Computed values

PBE+U predicts that Li₂MnCo₃O₈ in R3m, No. 160 has a net spin moment of 0.39 μB per atom.
DFT-LDA predicts that a free-standing 2D crystal of AlCrP₂S₆ has a net spin moment of 0.15 μB per atom.
DFT (PBE) gives face-centered cubic Ni a net spin moment of 0.63 μB per atom. As measured, Ni (Fm-3m) has a saturation moment per atom of 0.6 μB (fcc).
DFT (PBE) predicts that Hf₄CoCu in C2/m, No. 12 (+0.75% [010] uniaxial strain) has a net spin moment of 0.11 μB per atom.
r2SCAN meta-GGA gives MnFeTiO₅ in Cm, No. 8 a net spin moment of 0.00 μB per atom.
TPSS gives Nb₂CrFe in P4/mmm, No. 123 a net spin moment of 0.09 μB per atom.
DFT (PBEsol) predicts that HfZrCrN3 in I4mm has a net spin moment of 0.42 μB per atom.
HSE06 hybrid DFT predicts that a sheet of NiBr2 has a net spin moment of 0.67 μB per atom.
DFT (PBE) gives Mg₄VN₄ in P4̄3m, No. 215 ((001)-plane biaxial strain: +1.2%) a net spin moment of 0.11 μB per atom.
DFT (PBE) predicts that PtCoTaAs3 in Pmc21 has a net spin moment of 0.00 μB per atom.
r2SCAN meta-GGA gives Li3MnNi4O8 in C2/m a net spin moment of 0.00 μB per atom.
DFT (PBEsol) predicts that Heusler MnAu₂Al has a net spin moment of 0.96 μB per atom. Experiment gives it a saturation moment per atom of 0.775 μB.